diffusion of the pair of substitutional S and a vacancy on Si sites along the coincidence interface of Si-terminated CoSi2(111) with Ta-terminated WC-type TaN(0001), 7:12 lattice match, 10.9° rotation, strains of -2.2% and -2.2% in TaN | DFT (r2SCAN) (remark: this method missed its lab check; an idealized interface) | segregation energy referenced to the identical defect in bulk CoSi2 (negative values favor segregation): -1.89 eV
hydroxylated monoclinic HfO2(-111), with 2.3 terminal OH and 2.3 bridging OH per nm², surface Hf atom (bonded to 6 O, and to N of the adsorbate; 1.5 Å below the adsorbate-free surface's top heavy atom; one of 2 alike) beside intact adsorbed Mo(NtBu)2(NMe2)2, coverage 0.57 per nm² | HSE06 ΔSCF on r2SCAN+rVV10 geometries (remark: its lab check passed, but had no case like this; its calibration, in a metal, may not carry over; less sure for a transition metal in a compound) | Hf 4f7/2 BE (vs. E_vac of the adsorbate-free surface, one-point calibration to experiment): 21.25 eV